{"compound": "native molybdenum oxide, modeled as amorphous MoO3 with 4.1 OH groups per nm², compared with amorphous HfO2 with 6.7 OH groups per nm²", "system": "initial uptake of tetrakis(tert-butoxo)hafnium with no inhibitor, precursor at 10 Pa", "method": "transition-state theory on rev-vdW-DF2//r²SCAN+rVV10 (no better than guessing on published processes)", "remark": "this method missed its lab check on sticking probabilities; first steps on ideal surfaces, not a film's selectivity; one patch of a glass that a learned potential made; this approach missed its lab check on selectivity; uptake on oxidised Mo may be too high", "log10 of the uptake rate on oxidised Mo over that on HfO2 (150 °C)": 0.0, "log10 of the uptake rate on oxidised Mo over that on HfO2 (250 °C)": 0.0, "log10 of the uptake rate on oxidised Mo over that on HfO2 (350 °C)": 0.1}